Computed values

Kr–Zr pair (neutral atoms, isolated), energy: CM frame, scattering: classical, potential: repulsive part, state: lowest found | scalar-relativistic r²SCAN (remark: not checked against measurements) | MTCS at 100 eV: 5.06 Å² | MTCS at 300 eV: 3.06 Å² | MTCS at 1000 eV: 1.58 Å² | MTCS at 3000 eV: 0.827 Å²
Sn–Pb pair (neutral atoms, isolated), energy: CM frame, scattering: classical, potential: repulsive part, state: lowest found | scalar-relativistic LDA (remark: not checked against measurements) | MTCS at 100 eV: 5.80 Å² | MTCS at 300 eV: 3.89 Å² | MTCS at 1000 eV: 2.28 Å² | MTCS at 3000 eV: 1.28 Å²
an isolated pair of neutral He and Fe atoms, lowest electronic state found, classical scattering by the repulsive part of the potential, by centre-of-mass energy | scalar-relativistic ωB97M-V (remark: not checked against measurements) | MTCS at 100 eV: 1.14 Å² | MTCS at 300 eV: 0.553 Å² | MTCS at 1000 eV: 0.221 Å² | MTCS at 3000 eV: 0.0760 Å²
Cl–Cs pair (neutral atoms, isolated), energy: CM frame, scattering: classical, potential: repulsive part, state: lowest found | scalar-relativistic CCSD(T) (remark: not checked against measurements) | MTCS at 100 eV: 5.00 Å² | MTCS at 300 eV: 2.93 Å² | MTCS at 1000 eV: 1.42 Å² | MTCS at 3000 eV: 0.682 Å²
an isolated pair of neutral K and Br atoms, lowest electronic state found, classical scattering by the repulsive part of the potential, by centre-of-mass energy | scalar-relativistic ωB97M-V (remark: not checked against measurements) | MTCS at 100 eV: 4.25 Å² | MTCS at 300 eV: 2.45 Å² | MTCS at 1000 eV: 1.17 Å² | MTCS at 3000 eV: 0.566 Å²
H–Ti pair (neutral atoms, isolated), energy: CM frame, scattering: classical, potential: repulsive part, state: lowest found | scalar-relativistic MP2 (remark: not checked against measurements; less sure, as one determinant describes the pair poorly) | MTCS at 100 eV: 0.797 Å² | MTCS at 300 eV: 0.355 Å² | MTCS at 1000 eV: 0.110 Å² | MTCS at 3000 eV: 0.0295 Å²
Cr–Pb pair (neutral atoms, isolated), energy: CM frame, scattering: classical, potential: repulsive part, state: lowest found | scalar-relativistic MP2 (remark: not checked against measurements) | MTCS at 100 eV: 4.90 Å² | MTCS at 300 eV: 3.01 Å² | MTCS at 1000 eV: 1.65 Å²
H–Li pair (neutral atoms, isolated), energy: CM frame, scattering: classical, potential: repulsive part, state: lowest found | scalar-relativistic r²SCAN (remark: not checked against measurements) | MTCS at 100 eV: 0.214 Å² | MTCS at 300 eV: 0.0570 Å²
homonuclear pair of neutral cadmium atoms in isolation, energy: CM frame, scattering: classical, potential: repulsive part, state: lowest found | scalar-relativistic CCSD(T) (remark: not checked against measurements) | MTCS at 100 eV: 5.47 Å²
Cd–La pair (neutral atoms, isolated), energy: CM frame, scattering: classical, potential: repulsive part, state: lowest found | scalar-relativistic ωB97M-V (remark: not checked against measurements) | MTCS at 100 eV: 5.61 Å² | MTCS at 300 eV: 3.58 Å² | MTCS at 1000 eV: 2.06 Å² | MTCS at 3000 eV: 1.11 Å²
F–Mn pair (neutral atoms, isolated), energy: CM frame, scattering: classical, potential: repulsive part, state: lowest found | scalar-relativistic PBE0 (remark: not checked against measurements) | MTCS at 100 eV: 2.19 Å² | MTCS at 300 eV: 1.23 Å² | MTCS at 1000 eV: 0.618 Å² | MTCS at 3000 eV: 0.271 Å²
Ca–Nb pair (neutral atoms, isolated), energy: CM frame, scattering: classical, potential: repulsive part, state: lowest found | scalar-relativistic ωB97M-V (remark: not checked against measurements) | MTCS at 100 eV: 4.08 Å² | MTCS at 300 eV: 2.48 Å² | MTCS at 1000 eV: 1.30 Å² | MTCS at 3000 eV: 0.629 Å²
N–V pair (neutral atoms, isolated), energy: CM frame, scattering: classical, potential: repulsive part, state: lowest found | scalar-relativistic MP2 (remark: not checked against measurements) | MTCS at 100 eV: 1.89 Å² | MTCS at 300 eV: 1.14 Å² | MTCS at 1000 eV: 0.530 Å² | MTCS at 3000 eV: 0.215 Å²
Be–K pair (neutral atoms, isolated), energy: CM frame, scattering: classical, potential: repulsive part, state: lowest found | scalar-relativistic r²SCAN (remark: not checked against measurements) | MTCS at 100 eV: 2.00 Å² | MTCS at 300 eV: 0.917 Å² | MTCS at 1000 eV: 0.348 Å² | MTCS at 3000 eV: 0.123 Å²
Sc–Cs pair (neutral atoms, isolated), energy: CM frame, scattering: classical, potential: repulsive part, state: lowest found | scalar-relativistic CCSD(T) (remark: not checked against measurements) | MTCS at 100 eV: 5.14 Å² | MTCS at 300 eV: 3.02 Å² | MTCS at 1000 eV: 1.50 Å² | MTCS at 3000 eV: 0.755 Å²
Na–I pair (neutral atoms, isolated), energy: CM frame, scattering: classical, potential: repulsive part, state: lowest found | scalar-relativistic r²SCAN (remark: not checked against measurements) | MTCS at 100 eV: 3.72 Å² | MTCS at 300 eV: 2.23 Å² | MTCS at 1000 eV: 1.11 Å² | MTCS at 3000 eV: 0.521 Å²